amorphous In-Ga-Zn-O (In:Ga:Zn = 2:2:1), In atom (neighbours O at 2.11, 2.13, 2.21, 2.22, 2.39 and 2.40 Å; nearest metal Ga at 3.10 Å), sample 3, generated by quenching, no defect introduced; HSE06 ΔSCF on r²SCAN geometries (remark: not checked against measurements; a learned potential made the glass); indium 3d core-level binding energy minus its mean value in the film without defects: 0.25 eV
amorphous InGaZnO4 of low density (5.24 g/cm³), O atom (bonded to 2 In and 1 Ga at 1.80 to 2.20 Å), defect-free, quenched sample 3; LAK on r²SCAN geometries (remark: such values missed their lab check; a learned potential made the glass); C_Q(¹⁷O): 3.92 MHz
the reaction CH2CO* → CHCO* + H* on Rh(111); harmonic transition-state theory on optB88-vdW//rev-vdW-DF2 (remark: the same calculation in rev-vdW-DF2 missed its lab check on barriers); log10(kf/s⁻¹) at 200 °C: 9.0; log10(kf/s⁻¹) at 300 °C: 9.8; log10(kf/s⁻¹) at 400 °C: 10.4; log10 of the reverse rate constant in s⁻¹ at 300 °C, per site at unit coverages: 7.1; log10 of the reactive sticking coefficient at 300 °C: 0.0
SiMe3(OH) adsorbed on bare anatase TiO2(101), undissociated, 0.86 molecules/nm²; r²SCAN+rVV10 (remark: not checked against measurements); Ead (negative values indicate attraction to the surface): -1.34 eV
Al (Fm-3m), free-standing 0.46 nm thick (111) film, 2 atomic layers; RPBE on rescaled r²SCAN geometries; density of states at the Fermi level: 0.542 states/(eV atom)
surface-bound C2H6 on silicon-terminated NiSi2(111); r²SCAN+rVV10//rev-vdW-DF2 (remark: the same calculation in rev-vdW-DF2 missed its lab check on binding energies); harmonic Gibbs free energy of adsorption at 10 Pa and 200 °C: 0.74 eV; harmonic Gibbs free energy of adsorption at 10 Pa and 300 °C: 0.92 eV; harmonic Gibbs free energy of adsorption at 10 Pa and 400 °C: 1.10 eV
diamond cubic Si (Fd-3m), Ag on Si's site next to interstitial H, charge -1, spin 1/2, about Cs symmetry, nucleus: Si with 4 Si at 2.36 to 2.37 Å, 3.84 Å from the atom with the most spin, mean of 2 alike; DD-PBE0 on HSE06 geometries (remark: not fully relaxed; the isotropic part lacks core polarization); ²⁹Si isotropic hyperfine coupling constant: -27.6 MHz; anisotropic HF interaction constant b for ²⁹Si (defined by A∥ = a + 2b): -4.11 MHz
amorphous In-Ga-Zn oxide (In:Ga:Zn = 1:3:6), Zn atom (bonded to 4 O; 2.41 Å from the defect) at an O vacancy holding two H (charge +2; as one H on metal and a hydroxyl; the missing O was bonded to 1 In, 1 Ga and 1 Zn; nearest metals Ga at 2.1 Å, Zn at 2.5 Å, In at 2.7 Å, Zn at 3.3 Å and Ga at 3.5 Å); DFT-r2SCAN (remark: not checked against measurements; a learned potential made the glass; without the cell's charged background, about 0.2 eV higher per unit of positive charge; with the core hole its sign may differ); initial-state zinc 1s core-electron binding energy minus its mean value in the film without defects: -0.41 eV; initial-state Zn 1s core-level shift (CLS) from the same atom's binding energy in the pristine structure: 0.32 eV
gaseous MoO(Me-amd)2, name: bis(N,N'-dimethylacetamidinato)oxomolybdenum; B2GP-PLYP-D3(BJ)//ωB97X-D3(BJ) (remark: not checked against measurements; the ion is at best metastable); E(neutral) − E(anion) at the anion's equilibrium geometry: 0.26 eV
C dangling bond (three Si back bonds) near the interface of SiO2 with the polar faces of 4H-SiC, 0.8 Å into the 4H-SiC from interface 2, the C face, (000-1), of 4H-SiC against SiO2, total charge 0, reaction: C• + NH3 → C-NH2 + H; LC-ωPBE (remark: one path at one site in one model; not checked against measurements); ΔE‡ (forward): 3.62 eV; barrier height for the reverse reaction: 1.39 eV; reaction energy ΔEr (EFS − EIS): 2.23 eV
amorphous In-Ga-Zn-O (In:Ga:Zn = 4:1:1), O atom (bonded to 3 In and 1 Ga; 3.18 Å from the defect) at an O vacancy holding two H (charge 0; as two H on metals; the missing O was bonded to 3 In and 1 Zn; nearest metals In at 2.1 Å, In at 2.1 Å, In at 2.1 Å, In at 3.3 Å and In at 3.8 Å); HSE06 on r²SCAN geometries (remark: such values missed their lab check; a learned potential made the glass; includes a lasting rearrangement of the glass); C_Q(¹⁷O): -1.83 MHz
bond breaking in a free CaCl molecule to give neutral Ca and Cl atoms; B2GP-PLYP-D3(BJ)//ωB97X-D3(BJ) (remark: not checked against measurements); bond strength (BDE, 0 K): 4.12 eV